MoHfSe2Te2 (space group P-3m1)
functional: DFT-HSE06
remark: doubtful: it includes the strain energy of another functional's geometry
formation energy: -0.8 eV/atom

Al2CuNiRu (space group I4mm), uniaxial strain ε = +1.2% along [110]
functional: DFT-r2SCAN
density of states within about 0.2 eV of the Fermi level: 0.425 states/eV per atom
Drude plasma energy (mean over directions): 5.174 eV
resistivity times mean free path, ρλ (mean over directions): 10.48 10⁻¹⁶ Ω m²
energy relative to the unstrained cell: 1.469 meV/atom
uniaxial stress, positive in tension: 3.022 GPa

HfNiSi (space group P4/nmm)
functional: PBEsol+DMFT
calculated band gap: 0.0 eV

AuKS (space group Pnma)
functional: r2SCAN+SOC
formation energy: -0.9 eV/atom